Calculated properties

| formula | system | functional | remark | result |
|---|---|---|---|---|
| bare C54 TiSi<sub>2</sub>(001) surface | MoO2Cl2 adsorbed on a full inhibitor layer of (dimethylamino)trimethylsilane (bound by SiMe3(NMe2) → SiC3H9* + C2H6N*; 1.3 per nm²), less one molecule per cell,, 1.57 nm² cell | transition-state theory on optB88-vdW//r2SCAN+rVV10 | not checked against measurements; its electronic state is in doubt; the slab has a lower form; with estimated vibrations | Arrhenius activation energy of molecular desorption (400 °C) 5.02 eV; log10 of the rate constant of molecular desorption in s⁻¹ (250 °C) -30.5; log10 of the rate constant of molecular desorption in s⁻¹ (400 °C) -19.7; log10 of the rate constant of molecular desorption in s⁻¹ (550 °C) -12.9 |
| amorphous Al<sub>2</sub>O<sub>3</sub> surface bearing 7.2 OH groups per nm² | bis(ethylbenzene)molybdenum adsorbed on a full inhibitor layer of bis(dimethylamino)dimethylsilane (bound by SiMe2(NMe2)2 + H* → SiC4H12N* + C2H7N; 1.8 per nm²), 1.11 nm² cell | transition-state theory on r2SCAN+rVV10 | not checked against measurements; crowded by its periodic images; one patch of a glass that a learned potential made; the slab has a lower form; with estimated vibrations | Arrhenius activation energy of molecular desorption (250 °C) 0.71 eV; log10 of the prefactor of molecular desorption in s⁻¹ (250 °C) 18.4; log10 of the rate constant of molecular desorption in s⁻¹ (150 °C) 9.9; log10 of the rate constant of molecular desorption in s⁻¹ (250 °C) 11.6; log10 of the rate constant of molecular desorption in s⁻¹ (350 °C) 12.7 |
| amorphous SiO<sub>2</sub> surface bearing 4.1 OH groups per nm² | 1,2,4-triazole adsorbed, 1.45 nm² cell | transition-state theory on r2SCAN+rVV10 | not checked against measurements; one patch of a glass that a learned potential made; the slab has a lower form | Arrhenius activation energy of molecular desorption (250 °C) 1.16 eV; log10 of the prefactor of molecular desorption in s⁻¹ (250 °C) 17.3; log10 of the rate constant of molecular desorption in s⁻¹ (150 °C) 3.5; log10 of the rate constant of molecular desorption in s⁻¹ (250 °C) 6.2; log10 of the rate constant of molecular desorption in s⁻¹ (350 °C) 7.9; log10 of the rate constant of molecular desorption in s⁻¹ (450 °C) 9.2 |
| OH-terminated a-WO<sub>3</sub> (4.1 OH/nm²) as a model for tungsten native oxide | MoCl5 adsorbed on a full inhibitor layer of butanethiol (bound by BuSH + OH* → C4H9S* + H2O; 4.1 per nm²), less one molecule per cell,, 1.46 nm² cell | transition-state theory on rev-vdW-DF2//r2SCAN+rVV10 | not checked against measurements; one patch of a glass that a learned potential made; with estimated vibrations | Arrhenius activation energy of molecular desorption (400 °C) 1.11 eV; log10 of the rate constant of molecular desorption in s⁻¹ (250 °C) 6.5; log10 of the rate constant of molecular desorption in s⁻¹ (400 °C) 9.0; log10 of the rate constant of molecular desorption in s⁻¹ (550 °C) 10.5 |
| bare W(110) | N,N-dimethylaniline adsorbed, 1.13 nm² cell | transition-state theory on rev-vdW-DF2//r2SCAN+rVV10 | this method missed its lab check on desorption | Arrhenius activation energy of molecular desorption (250 °C) 3.29 eV; log10 of the rate constant of molecular desorption in s⁻¹ (150 °C) -18.7; log10 of the rate constant of molecular desorption in s⁻¹ (250 °C) -11.2; log10 of the rate constant of molecular desorption in s⁻¹ (350 °C) -6.1; log10 of the rate constant of molecular desorption in s⁻¹ (450 °C) -2.5 |
| non-crystalline Si<sub>3</sub>N<sub>4</sub> with 4.3 surface NH<sub>2</sub> and 4.3 surface NH per square nanometer | tetrakis(ethylmethylamido)hafnium adsorbed on a full inhibitor layer of acetic acid (bound by AcOH + NH2* → C2H3O2* + NH3; 4.3 per nm²), less one molecule per cell,, 1.16 nm² cell | transition-state theory on ωB97M-V//r2SCAN+rVV10 | not checked against measurements; crowded by its periodic images; one patch of a glass that a learned potential made; the slab has a lower form; with estimated vibrations | Arrhenius activation energy of molecular desorption (250 °C) 1.27 eV; log10 of the rate constant of molecular desorption in s⁻¹ (150 °C) 7.1; log10 of the rate constant of molecular desorption in s⁻¹ (250 °C) 10.0; log10 of the rate constant of molecular desorption in s⁻¹ (350 °C) 12.0 |
| amorphous HfO2 with 6.7 F per nm² | butanethiol adsorbed, 1.19 nm² cell | transition-state theory on r2SCAN+rVV10 | not checked against measurements; includes a rearrangement of the surface; one patch of a glass that a learned potential made; the slab has a lower form | Arrhenius activation energy of molecular desorption (250 °C) 1.28 eV; log10 of the prefactor of molecular desorption in s⁻¹ (250 °C) 18.0; log10 of the rate constant of molecular desorption in s⁻¹ (150 °C) 2.7; log10 of the rate constant of molecular desorption in s⁻¹ (250 °C) 5.7; log10 of the rate constant of molecular desorption in s⁻¹ (350 °C) 7.6; log10 of the rate constant of molecular desorption in s⁻¹ (450 °C) 9.1 |
| clean (111) surface of copper | tricarbonyl(trimethylenemethane)ruthenium adsorbed on a full inhibitor layer of CF3COOH (bound by CF3COOH → C2O2F3* + ½ H2; 6.1 per nm²), less one molecule per cell,, 1.48 nm² cell | transition-state theory on r2SCAN+rVV10 | not checked against measurements; with estimated vibrations | Arrhenius activation energy of molecular desorption (250 °C) 0.55 eV; log10 of the prefactor of molecular desorption in s⁻¹ (250 °C) 17.6; log10 of the rate constant of molecular desorption in s⁻¹ (150 °C) 10.9; log10 of the rate constant of molecular desorption in s⁻¹ (250 °C) 12.2; log10 of the rate constant of molecular desorption in s⁻¹ (350 °C) 13.1 |